DFT results

When the reaction Ru(cymene)(tmm)(g) + 19 O2(g) → Ru(s) + 14 CO2(g) + 10 H2O(g) (cymene: p-cymene, tmm: trimethylenemethane) is calculated with ωB97M(2) with measured sublimation enthalpies (remark: the same calculation in ωB97M-V missed its lab check), the reaction enthalpy at 298 K is -81.85 eV.
We ran ωB97M(2) with measured sublimation enthalpies on the reaction MoHCp(CO)3(g) + 1/4 CH3CH(CH3)OH(g) → Mo(s) + 1/4 CH3C(CH3)O(g) + 13/8 CH2CHCCH(g) + 3/2 CO2(g) (remark: the same calculation in ωB97M-V missed its lab check) and found that its reaction enthalpy at 298 K is 2.81 eV.
We ran ωB97M(2) with measured sublimation enthalpies on the reaction Rh(hfac)(CO)2(g) + 1/2 BH3(g) → Rh(s) + 1/2 BH2OC(CF3)(CHC(CF3)(O))(g) + 1/2 Hhfac(g) + 2 CO(g) (Hhfac: hexafluoroacetylacetone (enol), hfac: hexafluoroacetylacetonate) (remark: the same calculation in ωB97M-V missed its lab check) and found that its reaction enthalpy at 298 K is -0.07 eV.